Calculated properties

Crystal & Space group & Case & Functional & Remark & Result \\
\hline
CsKIn$_{2}$O$_{2}$ & Cm, No. 8 & [001], [010] shear strain component = +1.2% & PET-OMat-S (machine-learned potential) & - & strain energy 0.177 meV per atom; τ$_{shear}$ 0.163 GPa \\
Fr$_{2}$CuAgTiS$_{4}$ & C222, No. 21 & under uniaxial strain of +1% in the [010] direction & PBEsol & - & strain energy 0.338 meV per atom; stress along the uniaxial loading direction (positive for tension) 0.420 GPa \\
Rb$_{2}$AuH$_{5}$ & I4mm, No. 107 & +1.2% equibiaxial strain in (001) & PET-MAD-S 1.6+D3(BJ) (machine-learned potential) & - & strain energy 0.328 meV per atom; half-trace of the in-plane stress tensor (compression negative) 0.279 GPa \\
double perovskite MgLa$_{2}$GeO$_{6}$ & - & under uniaxial strain of +2% in the [11$\bar{2}$0] direction & r²SCAN & - & strain energy 3.511 meV per atom; stress along the uniaxial loading direction (positive for tension) 4.853 GPa \\
SrO$_{2}$ & C2/c, No. 15 & -2.25% (001) biaxial strain, out-of-plane dimension fixed & PBEsol & - & strain energy 10.20 meV per atom; half-trace of the in-plane stress tensor (compression negative) -4.713 GPa \\
TaNbBi$_{2}$ & Pmm2, No. 25 & +2% equibiaxial strain in (010) & rev-vdW-DF2 & doubtful & strain energy 4.473 meV per atom \\
zincblende HgSe & - & under uniaxial strain of -1% in the [111] direction & LDA & - & strain energy 0.516 meV per atom; stress along the uniaxial loading direction (positive for tension) -0.594 GPa \\
zinc-blende GaSb & F-43m & +2% biaxial strain in the (001) plane, other dimensions held & mBEEF & - & strain energy 10.89 meV per atom; half-trace of the in-plane stress tensor (compression negative) 2.554 GPa \\
TeO$_{3}$ & R$\bar{3}$c, No. 167 & +2.4% equibiaxial strain in (0001) & PBEsol & - & strain energy 4.680 meV per atom; half-trace of the in-plane stress tensor (compression negative) 2.801 GPa \\
Ti2Ge5C7 & R3m & -2.4% biaxial strain in the (0001) plane & PET-OMat-S (machine-learned potential) & - & strain energy 17.60 meV per atom; half-trace of the in-plane stress tensor (compression negative) -9.909 GPa \\
MgZnO$_{2}$ & P3m1, No. 156 & under uniaxial strain of +4.5% in the [0001] direction & PBEsol & - & strain energy 8.685 meV per atom; stress along the uniaxial loading direction (positive for tension) 6.011 GPa \\
Ca$_{2}$AuO$_{2}$Br & R$\bar{3}$m, No. 166 & -1.5% equibiaxial strain in (0001) & LDA & - & strain energy 3.639 meV per atom; half-trace of the in-plane stress tensor (compression negative) -2.126 GPa \\
PtS2 & R-3m & -3.6% biaxial strain in the (0001) plane, other dimensions held & rev-vdW-DF2 & - & strain energy 40.44 meV per atom; half-trace of the in-plane stress tensor (compression negative) -9.711 GPa \\
cubic Sr$_{2}$Si & Fm$\bar{3}$m, No. 225 & -0.8% equibiaxial strain in (001) & GAM & - & strain energy 1.586 meV per atom; half-trace of the in-plane stress tensor (compression negative) -0.605 GPa \\
Au2Tl2I3Br5 & P1 & +1.5% biaxial strain in the (001) plane & rVV10 & - & strain energy 1.118 meV per atom; half-trace of the in-plane stress tensor (compression negative) 0.325 GPa \\
Cs$_{2}$NaInI$_{4}$ & P2/m, No. 10 & +2% equibiaxial strain in (001) & PBEsol & - & strain energy 1.451 meV per atom; half-trace of the in-plane stress tensor (compression negative) 0.254 GPa \\
Ag$_{3}$TaSSe$_{3}$ & R3m, No. 160 & -1.5% equibiaxial strain in (0001) & r2SCAN+D3(BJ)-ATM+SOC & - & strain energy 1.106 meV per atom; half-trace of the in-plane stress tensor (compression negative) -0.411 GPa \\
body-centered cubic Li & - & under uniaxial strain of -2.4% in the [001] direction & MEAM (force field) & - & strain energy 1.232 meV per atom; stress along the uniaxial loading direction (positive for tension) -0.119 GPa \\
K$_{2}$Na$_{2}$OSe & P4mm, No. 99 & +1.6% equibiaxial strain in (100) & LDA & - & strain energy 2.267 meV per atom; half-trace of the in-plane stress tensor (compression negative) 1.124 GPa \\
CuInTe$_{2}$ & I$\bar{4}$2d, No. 122 & uniaxially strained by -3% along [100], zero transverse strain & SCAN+rVV10 & - & strain energy 7.343 meV per atom; stress along the uniaxial loading direction (positive for tension) -2.156 GPa \\
dolomite CaMgC2O6 & R-3 & +0.5% uniaxial strain along [0001] & PET-OMAD-S (machine-learned potential) & - & strain energy 0.072 meV per atom; stress along the uniaxial loading direction (positive for tension) 0.416 GPa \\
AuSn2 & Pnnm & +1.5% biaxial strain in the (010) plane & r²SCAN & doubtful & strain energy 3.376 meV per atom \\
Li2S & Pnma & -1% biaxial strain in the (100) plane & PBEsol & - & strain energy 0.952 meV per atom; half-trace of the in-plane stress tensor (compression negative) -1.108 GPa \\
InGa3AlN5 & R3m & -1.6% biaxial strain in the (0001) plane & PET-OMat-S (machine-learned potential) & - & strain energy 7.359 meV per atom; half-trace of the in-plane stress tensor (compression negative) -6.120 GPa \\